r2SCAN gives the point defect Va(N)[0] (site 2 of 3) in HfTiNbN3 (space group Imm2) (30 atoms per supercell, pure elements as reference) (remark: doubtful: it includes the strain energy of another functional's geometry) a formation energy E_f of 2.97 eV. PBE predicts that the point defect Te(As) (next to 4 Al) in GaAl2PAs2 (space group P3m1) (substitution level 1/8) has an a of 4.042 Å, a unit-cell edge length c of 9.866 Å, an average distance from the dopant site to its 4 nearest neighbors of 2.704 Å and a relative change in volume per atom of 2.665 %. r2SCAN+D3(BJ) gives a free-standing 2D crystal of AuCuO4F2 (space group C2) (1 layer thick) (remark: doubtful: it includes the strain energy of another functional's geometry) an E_f of -0.42 eV/atom. PBEsol gives a neutral H interstitial in NiIn2 (space group Fm-3m) (24-atom cell) an electronic DOS in a window of about ±0.4 eV centered on the Fermi energy of 0.431 states/eV per atom. PBE predicts that the (100) surface of PdBiSb (space group P-1) (8.0 Å film) has an electronic DOS in a window of about ±0.2 eV centered on the Fermi energy of 0.510 states/eV per atom. PET-OMat-S (machine-learned potential) gives the point defect Va(As)[0] in CuAu-ordered GaP0.5As0.5 (32 atoms per supercell, pure elements as reference) a formation energy E_f of 2.92 eV. HSE06 gives layered perovskite KLaTiO4(100) (5.7 Å slab) an EA of 1.23 eV. HSE06@PBE gives ordered Hf0.5Zr0.5O2(100) (space group Pmmn) (3.6 Å slab) a valence band maximum below the vacuum level of 7.28 eV. PBE gives Cd3Sb2P4 (space group P-43m) an E_f of 0.18 eV/atom. BLYP gives Ta3Nb3C2N4 (space group C2) (remark: doubtful: it includes the strain energy of another functional's geometry) an enthalpy of mixing ΔH_mix from the C2 end members TaNbN2 and TaNbC2 of -52.74 meV/atom. PBE gives NiFe(001) (space group Cccm) (3.7 Å slab) a workfunction of 4.15 eV. rSCAN gives BiSbSeTe2 (space group R3m) a computed minimum direct band gap of 0.219 eV. HSE06@PBE predicts that IrSbS(100) (space group Pmn2_1) (3.8 Å slab) has a computed VBM–CBM gap of 0.79 eV. PBE predicts that Y2ScAlN4 (space group R3m) (remark: without LO-TO splitting) has a highest-frequency Γ mode without LO–TO splitting of 624 cm-1. PBEsol gives a (001)-oriented film of AuO2 (thickness t ≈ 7 Å) an a of 4.157 Å, a nearest-neighbor distance averaged over all atoms of 2.087 Å and a vertical height h between the lowest and highest atoms of 5.728 Å. PBE+D3(BJ) predicts that the point defect C(N) (next to 1 Al and 3 Ga) in ordered Ga0.5Al0.5N (space group P3m1) (biaxial ε∥ = -2% on (0001), doping level 1/18) (remark: doubtful: the moment doesn't fit the electron count, so bands are partly filled on this k-mesh) has a net μ_spin per cell of 0.778 μB and a maximum spin magnetic moment on a single atom of 0.114 μB.